rhodochrosite (MnCO3) (space group R-3c) was studied in PBEsol+U+V (U and V by linear response), where its largest moment of an atom by PBEsol+U+V equals 4.31 μB.

K2B12H12 (space group Fm-3) was studied in r²SCAN, where its density equals 1.24 g/cm³, its energy above competing phases equals -101 meV/atom and its cohesive energy equals 4.41 eV/atom.

Within r²SCAN, U2Ni2Sn (space group P4/mbm) is found to have a density of 12.02 g/cm³, an energy above competing phases of 60 meV/atom, a cohesive energy of 4.97 eV/atom and a states at Fermi level of 0.79 per eV per atom.

Within r²SCAN, Li2ZrS3 (space group C2/c) is found to have a net moment of 0.00 μB per atom.